First-principles data

Calculations on MnNi3 (I4/mmm, #139) with r2SCAN meta-GGA yield a theoretical density of 8.54 g/cm^3, a formation energy with respect to competing phases of 71 meV/atom, an atomization energy per atom of 4.43 eV per atom and a DOS at the Fermi level of 0.91 per eV per atom.

With r2SCAN meta-GGA, we obtain for Ge2Ta2O9 (C2/c, #15) a theoretical density of 7.83 g/cm^3, a formation energy with respect to competing phases of 48 meV/atom and an atomization energy per atom of 6.24 eV per atom.

Calculations on aragonite-type samarium borate with r2SCAN meta-GGA yield a theoretical density of 6.16 g/cm^3 and a formation energy with respect to competing phases of 19 meV/atom.

Calculations on barium nickel tantalate (P-3m1, #164) with r2SCAN+U yield a theoretical density of 7.95 g/cm^3 and a formation energy with respect to competing phases of -55 meV/atom. Experiment gives Ba3NiTa2O9 (P-3m1) a density of 8.017 g/cm³ (1:2 ordered hexagonal perovskite, theoretical density from lattice parameters).

With r2SCAN+rVV10, we obtain for α-stannous oxide (P4/nmm, #129) a theoretical density of 6.52 g/cm^3 and an atomization energy per atom of 4.58 eV per atom. Experimentally, it has a density of 6.4 g/cm³ (tetragonal, PbO (red) type, X-ray) and a cohesive energy of 4.3188 eV per atom (tetragonal, 0 K).

Calculations on YCuOTe (P4/nmm, #129) with r2SCAN meta-GGA yield a theoretical density of 6.60 g/cm^3, a formation energy with respect to competing phases of 42 meV/atom and an atomization energy per atom of 5.30 eV per atom.

Calculations on Hg2Co12Si16O41Cl8 (Cm, #8) with r2SCAN+U+rVV10 yield a theoretical density of 3.02 g/cm^3 and a formation energy with respect to competing phases of 39 meV/atom.

Calculations on Ni3Be2 (I4/mmm, #139) with r2SCAN meta-GGA yield a theoretical density of 7.16 g/cm^3, a formation energy with respect to competing phases of 12 meV/atom, an atomization energy per atom of 4.67 eV per atom and a DOS at the Fermi level of 0.47 per eV per atom.

With r2SCAN meta-GGA, we obtain for Fe2ReIn (Cmcm) a theoretical density of 10.61 g/cm^3 and a DOS at the Fermi level of 0.55 per eV per atom.

With r2SCAN+D4, we obtain for LaBiSe4 (P4/nmm) a theoretical density of 7.32 g/cm^3, a formation energy with respect to competing phases of 95 meV/atom and a DOS at the Fermi level of 0.15 per eV per atom.

Calculations on Ga5Al3GeO14 (C2/m, #12) with r2SCAN meta-GGA yield a theoretical density of 5.13 g/cm^3, a formation energy with respect to competing phases of 7 meV/atom and an atomization energy per atom of 5.43 eV per atom.

With r2SCAN meta-GGA, we obtain for Mn12CP23 (P1, #1) a theoretical density of 4.72 g/cm^3, a formation energy with respect to competing phases of 108 meV/atom, an atomization energy per atom of 3.78 eV per atom and a DOS at the Fermi level of 0.11 per eV per atom.

With r2SCAN meta-GGA, we obtain for Zr4GaC3 (P63/mmc, #194) a theoretical density of 6.48 g/cm^3, a formation energy with respect to competing phases of -3 meV/atom, an atomization energy per atom of 7.00 eV per atom and a DOS at the Fermi level of 0.18 per eV per atom.

With r2SCAN meta-GGA, we obtain for alpha-lithium nitride a theoretical density of 1.33 g/cm^3, a formation energy with respect to competing phases of -252 meV/atom and an atomization energy per atom of 2.83 eV per atom. Experimentally, Li3N (P6/mmm) has a density of 1.27 g/cm³ (hexagonal, 298 K).

Calculations on Ti2Nb2Re2HgBi (Cmcm, #63) with r2SCAN meta-GGA yield a theoretical density of 11.64 g/cm^3, an atomization energy per atom of 5.26 eV per atom and a DOS at the Fermi level of 0.577 per eV per atom.

Calculations on K2ZnZrSe3S (Pm) with r2SCAN+rVV10 yield a theoretical density of 4.13 g/cm^3, a formation energy with respect to competing phases of 22 meV/atom and an atomization energy per atom of 4.00 eV per atom.

With r2SCAN+rVV10, we obtain for KBa2PCl2 (P63/mmc, #194) a theoretical density of 3.38 g/cm^3, a formation energy with respect to competing phases of 25 meV/atom and an atomization energy per atom of 3.99 eV per atom.

With r2SCAN meta-GGA, we obtain for AlO2H (P63/mmc, #194) a theoretical density of 3.27 g/cm^3 and an atomization energy per atom of 5.37 eV per atom. Experimentally, AlO2H (diaspore, Pnma) has a density of 3.38 g/cm³ (X-ray density).

With r2SCAN+rVV10, we obtain for Tl2ZnTe2 (Ibam) a theoretical density of 7.36 g/cm^3, a formation energy with respect to competing phases of 50 meV/atom and an atomization energy per atom of 2.65 eV per atom.

With r2SCAN meta-GGA, we obtain for Rb3Ac2AuS4 (P21/c, #14) a theoretical density of 4.98 g/cm^3, a formation energy with respect to competing phases of 23 meV/atom and an atomization energy per atom of 4.23 eV per atom.

Calculations on K8Sr8BiV7O32 (P1) with r2SCAN meta-GGA yield a theoretical density of 3.92 g/cm^3, a formation energy with respect to competing phases of 25 meV/atom and an atomization energy per atom of 5.35 eV per atom.

Calculations on stibnite-type bismuth trisulfide with r2SCAN+rVV10 yield a theoretical density of 6.81 g/cm^3, a formation energy with respect to competing phases of -83 meV/atom and an atomization energy per atom of 3.32 eV per atom. When it is measured, the density is 6.78 g/cm³ (orthorhombic, 298 K) and the cohesive energy is 1393.7 kJ/mol (298.15 K, enthalpy of atomisation at 298 K).

Calculations on Ti29N31 (P-1, #2) with r2SCAN meta-GGA yield a theoretical density of 5.21 g/cm^3, a formation energy with respect to competing phases of 5 meV/atom, an atomization energy per atom of 6.64 eV per atom and a DOS at the Fermi level of 0.36 per eV per atom.

With r2SCAN meta-GGA, we obtain for Zr3Tl2C2 (R-3m) a theoretical density of 9.35 g/cm^3, a formation energy with respect to competing phases of 69 meV/atom, an atomization energy per atom of 5.88 eV per atom and a DOS at the Fermi level of 0.29 per eV per atom.